Simulation summary

We ran rev-vdW-DF2 with HSE06 band edges on As substituting for In in bixbyite indium(III) oxide (site 8a, first shell 6 × O at 2.18 Å on average, μ$_i$ = μ$_i$(elemental)) (remark: a lower state may be missing; not checked against measurements) and found that its formation energy with Fermi level in mid gap is -0.30 eV and its most stable charge with Fermi level in mid gap is 2 e. When the Ta interstitial in silicon (Si) (chemical potentials referenced to the elemental phases) is calculated with r²SCAN with HSE06 band edges (remark: a lower state may be missing; not checked against measurements), the formation energy with Fermi level in mid gap is 2.96 eV and the most stable charge with Fermi level in mid gap is 0.00 e.